Calculated properties

GaN, Be_Ga–V_Ga pair, net spin 1 μB at charge +1 and 0 μB at charge 0, in a metastable form at charge 0
functional: DD-r2SCAN
remark: the same atoms are lower as another defect
ΔQ (+1/0): 1.62 amu^½ Å
ΔR_max between charge states +1 and 0: 0.12 Å

diamond cubic Si [Fd-3m], Ga on Si's site next to interstitial Fe, net spin 4 μB at charge +1 and 3 μB at charge 0
functional: HISS
ΔQ (+1/0): 1.34 amu^½ Å
ΔR_max between charge states +1 and 0: 0.14 Å

rhombohedral LaAlO3, Cu_Al center, net spin 0 μB at charge +2 and 1 μB at charge +1
functional: DFT-HSE06
remark: the spin is unsure
ΔQ (+2/+1): 1.84 amu^½ Å
ΔR_max between charge states +2 and +1: 0.12 Å

InGaZnO4 [P2/m, no. 10], Mg_Zn–V_In pair, with its cations ordered, on the In site with 6 O neighbours at a mean 2.19 Å, net spin 2 μB at charge -1 and 1 μB at charge -2
functional: HISS
remark: the same atoms are lower as another defect
ΔQ (-1/-2): 3.14 amu^½ Å
ΔR_max between charge states -1 and -2: 0.20 Å

AlAs, Ge_Al center, net spin 0 μB at charge +1 and 1 μB at charge 0
functional: DFT-HSE06
ΔQ (+1/0): 1.69 amu^½ Å
ΔR_max between charge states +1 and 0: 0.08 Å

near-interface Si_Al in an a-Al2O3/a-SiO2 stack, 0.1 Å into the amorphous Al2O3 from interface 2, at a site bonded to 4 O
functional: DFT-HSE06
remark: one site in one model; includes a wider rearrangement of the stack; not converged with the cell's size; this method missed its lab check; includes rebonding
ΔQ (+1/-1): 17.1 amu^½ Å

α-Al2O3 [R-3c, no. 167], Mg_Al–V_O pair, net spin 1 μB at charge 0 and 0 μB at charge -1
functional: DFT-r2SCAN
ΔQ (0/-1): 1.72 amu^½ Å
ΔR_max between charge states 0 and -1: 0.22 Å

rutile (TiO2), Co_Ti center, net spin 2 μB at charge +1 and 1 μB at charge 0
functional: DD-r2SCAN
remark: one charge is never the lowest (negative U); the same atoms are lower as another defect; depends on the cell's size
ΔQ (+1/0): 4.22 amu^½ Å
ΔR_max between charge states +1 and 0: 0.25 Å